Crystal & Space group & System & Functional & Result & experiment \\
\hline
RbLiTe & P4/nmm & temperature: 300 & Boltzmann equation in PET-MAD, on a structure that the potential relaxed and DFT didn't & off-diagonal share of the lattice thermal conductivity at 300 K in an MLIP-based BTE calculation 4 %; 4-phonon scattering normalised by total scattering for heat-transporting modes at 300 K (phonon Boltzmann equation, MLFF) 21 %; phonon MFP at 50% of cumulative κ$_L$ at 300 K from the Boltzmann transport equation with an MLIP 15.6 nm & - \\
Cs2PbI2Cl2 & I4/mmm & - & r2SCAN+rVV10 & ρ 4.41 g/cc; energy above the convex hull of competing phases -7 meV/atom; cohesive energy per atom 3.14 eV/atom & - \\
Na$_2$BaMg(CO$_3$)$_2$F$_2$ & P-3m1, No. 164 & - & HSE06, of the electrons alone, at long wavelengths & n$_{max}$ − n$_{min}$ 0.113; n 1.538 & - \\
Li$_2$HgBr$_4$ & Pc, No. 7 & - & PBEsol & ΔH$_f$ -1.06 eV/atom & - \\
SnSO$_4$ & Pnma, No. 62 & - & HSE06 & ΔH$_f$ -1.40 eV/atom & formation enthalpy = -887 kJ/mol, or -1.532 eV/atom (298.15 K) \\
Cs2SnP2O7 & P4bm & - & r2SCAN+rVV10 & net spin moment 0.00 μB per atom & - \\
HoPS$_4$ & I4$_1$/acd, No. 142 & - & r2SCAN+rVV10 & ρ 4.05 g/cc; energy above the convex hull of competing phases -90 meV/atom & - \\
NaCu$_3$O$_2$ & Ibam, No. 72 & - & r2SCAN & net spin moment 0.00 μB per atom & - \\